DFT results

Q: What does r²SCAN give for LaY$_{3}$Rh$_{3}$PtSbTe$_{3}$ (Amm2)?
A: The D$_{calc}$ is 8.18 g/cm^3, the energy relative to competing phases is 42 meV atom⁻¹ and the cohesive energy per atom is 5.23 eV per atom.

Task: estimate the r²SCAN result for Ta$_{3}$Zn$_{3}$N (Fd$\bar{3}$m).
Answer: D$_{calc}$ 12.93 g/cm^3, energy relative to competing phases 0 meV atom⁻¹, cohesive energy per atom 5.24 eV per atom and total density of states (TDOS) at E$_{F}$ 0.52 per eV per atom

Q: What does r²SCAN+U give for V2Mo3O14 (Pmn21)?
A: The D$_{calc}$ is 3.95 g/cm^3 and the energy relative to competing phases is 24 meV atom⁻¹.

Q: What does r²SCAN+rVV10 give for CsIn5(TeO3)4Br8 (P1)?
A: The D$_{calc}$ is 5.08 g/cm^3 and the cohesive energy per atom is 3.69 eV per atom.

Task: estimate the r²SCAN+rVV10 result for TiNb$_{2}$O (C2).
Answer: D$_{calc}$ 7.30 g/cm^3, cohesive energy per atom 6.71 eV per atom and total density of states (TDOS) at E$_{F}$ 0.738 per eV per atom

Task: estimate the r²SCAN+U result for copper(I) vanadate (Cu$_{3}$VO$_{4}$) (I$\bar{4}$2m).
Answer: D$_{calc}$ 5.52 g/cm^3

Task: estimate the r²SCAN result for V11RuSi4 (I-42m).
Answer: D$_{calc}$ 6.31 g/cm^3, energy relative to competing phases -6 meV atom⁻¹, cohesive energy per atom 5.35 eV per atom and total density of states (TDOS) at E$_{F}$ 0.90 per eV per atom

Q: What does r²SCAN+rVV10 give for Sr14Ge11N6 (Pmn21)?
A: The D$_{calc}$ is 4.68 g/cm^3, the energy relative to competing phases is 8 meV atom⁻¹, the cohesive energy per atom is 4.06 eV per atom and the total density of states (TDOS) at E$_{F}$ is 0.18 per eV per atom.

Task: estimate the r²SCAN result for scandium aluminate (ScAlO$_{3}$) (Pna2$_{1}$).
Answer: D$_{calc}$ 3.72 g/cm^3, energy relative to competing phases 45 meV atom⁻¹ and cohesive energy per atom 6.77 eV per atom
In the lab, ScAlO3 (perovskite, Pnma) shows a density of 4.28 g/cm³.

Task: estimate the optB86b-vdW result for Cs$_{2}$BaIr (Cmcm).
Answer: D$_{calc}$ 5.13 g/cm^3, energy relative to competing phases 390 meV atom⁻¹ and total density of states (TDOS) at E$_{F}$ 0.59 per eV per atom

Q: What does r²SCAN give for MnAlSi (I4mm)?
A: The D$_{calc}$ is 5.13 g/cm^3, the energy relative to competing phases is 30 meV atom⁻¹ and the cohesive energy per atom is 4.12 eV per atom.

Task: estimate the r²SCAN result for Ni$_{8}$AlGe$_{3}$ (Pm).
Answer: D$_{calc}$ 8.66 g/cm^3, energy relative to competing phases 2 meV atom⁻¹, cohesive energy per atom 4.68 eV per atom and total density of states (TDOS) at E$_{F}$ 0.38 per eV per atom

Task: estimate the r²SCAN result for wurtzite copper(I) chloride.
Answer: D$_{calc}$ 4.28 g/cm^3, energy relative to competing phases 53 meV atom⁻¹ and cohesive energy per atom 3.15 eV per atom
As measured, CuCl (F-43m) has a cohesive energy of 143 kcal/mol. As measured, CuCl (zincblende, F-43m) has a density of 4.136 g/cm³.

Q: What does r²SCAN give for marcasite FeTe2 (Pnnm)?
A: The D$_{calc}$ is 8.13 g/cm^3 and the cohesive energy per atom is 3.13 eV per atom.
In the lab, FeTe2 (Pnnm) shows a density of 8.057 g/cm³ (frohbergite, calculated from X-ray cell) and a cohesive energy of 3.02 eV per atom (atomization enthalpy at 298 K, from formation enthalpy).

Task: estimate the r²SCAN+rVV10 result for BeIrSbS$_{2}$ (Pca2$_{1}$).
Answer: D$_{calc}$ 7.56 g/cm^3, energy relative to competing phases 83 meV atom⁻¹ and cohesive energy per atom 4.86 eV per atom

Q: What does r²SCAN give for Cs$_{2}$NaAs$_{3}$O$_{9}$ (P6$_{3}$/m)?
A: The D$_{calc}$ is 3.97 g/cm^3, the energy relative to competing phases is 31 meV atom⁻¹ and the cohesive energy per atom is 4.07 eV per atom.

Q: What does r²SCAN give for Pt$_{4}$HgZn$_{3}$ (P4/nmm)?
A: The D$_{calc}$ is 16.01 g/cm^3, the energy relative to competing phases is 53 meV atom⁻¹, the cohesive energy per atom is 3.88 eV per atom and the total density of states (TDOS) at E$_{F}$ is 0.27 per eV per atom.

Task: estimate the r²SCAN+U result for CsNiO2 (Cmce).
Answer: D$_{calc}$ 4.23 g/cm^3

Task: estimate the r²SCAN+rVV10 result for Sr$_{3}$SnSe$_{2}$S$_{2}$ (Cm).
Answer: D$_{calc}$ 4.39 g/cm^3 and cohesive energy per atom 4.55 eV per atom

Q: What does r²SCAN give for AlTi$_{7}$N$_{8}$ (Fm$\bar{3}$m)?
A: The D$_{calc}$ is 5.26 g/cm^3, the energy relative to competing phases is 72 meV atom⁻¹, the cohesive energy per atom is 6.50 eV per atom and the total density of states (TDOS) at E$_{F}$ is 0.42 per eV per atom.

Q: What does r²SCAN give for Re4Os2Ir (Cmcm)?
A: The D$_{calc}$ is 21.75 g/cm^3, the energy relative to competing phases is 10 meV atom⁻¹, the cohesive energy per atom is 7.82 eV per atom and the total density of states (TDOS) at E$_{F}$ is 0.52 per eV per atom.

Task: estimate the r²SCAN+U result for K$_{3}$MoO$_{4}$ (P2$_{1}$/m).
Answer: D$_{calc}$ 2.89 g/cm^3 and energy relative to competing phases 34 meV atom⁻¹

Task: estimate the r²SCAN result for BaTa2O6 (Fm-3m).
Answer: D$_{calc}$ 7.79 g/cm^3, energy relative to competing phases 76 meV atom⁻¹ and cohesive energy per atom 7.10 eV per atom
As measured, BaTa2O6 (hexagonal, P6/mmm) has a density of 7.65 g/cm³ (experimental density).

Q: What does GGA-PBEsol give for Y$_{2}$Cd$_{14}$Ga$_{3}$ (R$\bar{3}$m)?
A: The D$_{calc}$ is 8.18 g/cm^3, the energy relative to competing phases is 107 meV atom⁻¹ and the total density of states (TDOS) at E$_{F}$ is 0.30 per eV per atom.